{"formula": "gas-phase dissociative ionization e⁻ + ZnMe(SiH3) → ZnMe + SiH3⁺ + 2 e⁻", "xc": "CCSD(T)//ωB97X-D3(BJ)", "remark": "not checked against measurements", "thermochemical threshold energy at 0 K [eV]": 11.12}
{"formula": "4-layer stack of H-MoTe2 in AbA BcB CbC BcB stacking", "case": "registry given bottom first, anions in caps", "xc": "r²SCAN+rVV10", "remark": "not checked against measurements", "mean electrostatic potential at layer 2's atoms minus layer 1's (from the bottom) [mV]": -43.0, "electron transfer upward from layer 1 to layer 2 [×10¹² cm⁻²]": 1.43, "mean electrostatic potential at layer 3's atoms minus layer 2's (from the bottom) [mV]": -1.1, "electron transfer upward from layer 2 to layer 3 [×10¹² cm⁻²]": -0.02, "mean electrostatic potential at layer 4's atoms minus layer 3's (from the bottom) [mV]": -6.7, "electron transfer upward from layer 3 to layer 4 [×10¹² cm⁻²]": 0.12}
{"formula": "Cu(111) (clean surface)", "case": "O atom (bonded to C; O-C 1.17 Å; one of 2 alike) of intact adsorbed tricarbonyl(1,3-cyclohexadiene)ruthenium, 1.14 nm⁻² coverage", "xc": "RPBE ΔSCF on r²SCAN+rVV10 geometries", "remark": "its lab check passed, but had no case like this; at best metastable, as a reacted form is lower", "core-level O 1s binding energy (from the Fermi level, calibrated to one measured line) [eV]": 531.70}
{"formula": "Si2H6 adsorbed on bare W(110)", "case": "coverage 0.88 per nm², reacted: split into 2 × SiH3 (on W), 1 Si-Si bond opened", "xc": "r²SCAN+rVV10", "remark": "this method missed its lab check; other products may be lower", "reactive adsorption energy from the gas (negative if exothermic) [eV]": -5.68}
{"formula": "gaseous MoCpCl(CO)3", "case": "name: tricarbonylchloro(cyclopentadienyl)molybdenum", "xc": "binary-encounter-Bethe (BEB) theory on Hartree-Fock orbitals with an ωB97M-V threshold", "remark": "not checked against measurements; Hartree-Fock's electronic state may differ from DFT's", "peak total electron-impact ionization cross section [Å²]": 25.5, "electron energy at the peak of the ionization cross section [eV]": 80}
{"formula": "reduced-density amorphous InGaZnO4 (ρ = 4.75 g cm⁻³)", "case": "In atom (bonded to 5 O and 1 H; to 5 O without the defect; 2.04 Å from the defect) at an O vacancy holding two H (charge 0; as two H on metals; the missing O was bonded to 2 In and 1 Ga; nearest metals Ga at 1.7 Å, In at 2.0 Å, In at 2.4 Å, Ga at 3.3 Å and Zn at 3.8 Å)", "xc": "r2SCAN meta-GGA", "remark": "not checked against measurements; a learned potential made the glass; with the core hole its sign may differ", "initial-state In 1s binding-energy shift (relative to its element's mean in the defect-free film) [eV]": 0.09, "initial-state In 1s binding-energy shift (relative to the same atom without the defect) [eV]": -0.19}
{"formula": "bare Ru(0001)", "case": "isopropoxodimethylaluminium adsorbed on a full inhibitor layer of bis(dimethylamino)dimethylsilane (bound by SiMe2(NMe2)2 → SiC6H17N2* + ½ H2; 1.9 per nm²), less one molecule per cell,, 1.57 nm² cell, gas at 10 Pa", "xc": "transition-state theory on rev-vdW-DF2//r²SCAN+rVV10", "remark": "not checked against measurements; with estimated vibrations", "log10 of the equilibrium fractional coverage by the intact molecule, ignoring reactions (250 °C)": 0.0}
{"formula": "gaseous [Cu(NEt2)]2", "xc": "ωB97M-V//PBE0-D3(BJ)", "ground-state spin multiplicity": 1}
{"formula": "ZrCl4 on the mono-H-terminated diamond(100)-(2×1) surface, one H per dimer atom", "case": "molecular adsorption, coverage 0.99 nm⁻²", "xc": "rev-vdW-DF2//r²SCAN+rVV10", "remark": "not checked against measurements", "adsorption energy (negative if bound) [eV]": -0.33}
{"formula": "Hf0.5Zr0.5O2:Y,Ti (antipolar Pbca, Y = 6.25% of cations, Ti = 3.12% of cations, compensating V_O = 1.56% of O sites)", "case": "stress-free, Zr15Hf14Y2TiO63 SQS supercell, one configuration", "xc": "HSE06 on r²SCAN+rVV10 geometries", "remark": "not checked against measurements", "highest filled level relative to the polar Pca21 phase's (aligned at the anions) [eV]": -0.15, "lowest empty level relative to the polar Pca21 phase's (aligned at the anions) [eV]": 0.35}
{"formula": "the reaction 7 Al(CH3CH(CH2)CH3)3(g) + TiF4(g) → Al3Ti(s) + 4 Al(CH3CH(CH2)CH3)2F(g) + 13 CH3C(CH2)CH3(g) + 13/2 H2(g)", "xc": "optB88-vdW//rev-vdW-DF2", "remark": "this method missed its lab check, putting depositions too far uphill", "electronic reaction energy [eV]": 7.97, "reaction free energy with each gas at 1 bar (200 °C) [eV]": -4.97, "reaction free energy with each gas at 1 bar (300 °C) [eV]": -7.28, "reaction free energy with each gas at 1 bar (400 °C) [eV]": -9.59}
{"formula": "reaction TiCpNCl2* → TiCpCl2* + N* on N/Ti-terminated TiN(100)", "xc": "RPBE//rev-vdW-DF2", "remark": "DFT didn't follow the whole path", "activation barrier from the adsorbed reactant [eV]": 2.59}
{"formula": "amorphous Al2O3 film surface with an areal OH density of 7.2/nm²", "case": "reaction O-H* + Ru(tmm)(CO)3 → O-Ru(CO)3(tmm·H)* (Ru(tmm)(CO)3 = tricarbonyl(trimethylenemethane)ruthenium) at a full inhibitor layer of (dimethylamino)trimethylsilane (bound by SiMe3(NMe2) + H* → SiC3H9* + C2H7N; 2.7 per nm²), at a gas pressure of 10 Pa, in a 1.11 nm² simulation cell", "xc": "transition-state theory on r²SCAN+rVV10", "remark": "not checked against measurements; one patch of a glass that a learned potential made; the slab has a lower form; with estimated vibrations", "Arrhenius activation energy of the reaction from the adsorbed state (250 °C) [eV]": 2.57, "log10 of the prefactor of the reaction from the adsorbed state in s⁻¹ (250 °C)": 12.0, "log10 of the rate constant of the reaction from the adsorbed state in s⁻¹ (250 °C)": -12.8, "log10 of the reverse rate constant in s⁻¹ (250 °C)": 5.3, "log10 of the forward rate per site in s⁻¹, ignoring the reverse reaction (250 °C)": -20.8}
{"formula": "wet-etch reaction in which aqueous OH⁻ breaks the Si-Si bond of silicon modeled as a SiH(SiH3)2-SiH3 cluster", "case": "3 additional explicit H₂O, etchant at 1 mol L⁻¹, associative reaction path", "xc": "PBE0-D3(BJ)/SMD//B3LYP-D4", "remark": "this method missed its lab check", "Gibbs energy of the product complex relative to the separated reactants (25 °C) [kJ/mol]": -40.4}
{"formula": "gaseous SiH(NHtBu)⁺", "case": "doublet, cation of: (tert-butylamido)hydridosilicon", "xc": "ωB97X-D3(BJ)", "Hirshfeld charge on the Si atom [e]": 0.66, "Hirshfeld charge on the lone H on the central Si [e]": 0.02, "Hirshfeld charge on the tert-butylamido ligand [e]": 0.31, "Hirshfeld spin population on the Si atom": 0.77, "Hirshfeld spin population on the lone H on the central Si": 0.13, "Hirshfeld spin population on the tert-butylamido ligand": 0.10}
{"formula": "Hf(NMe2)4 adsorbed on bare monoclinic HfO2(-111)", "case": "molecular adsorption, coverage 0.76 nm⁻²", "xc": "r²SCAN+rVV10", "remark": "not checked against measurements", "adsorption energy (negative if bound) [eV]": -3.91}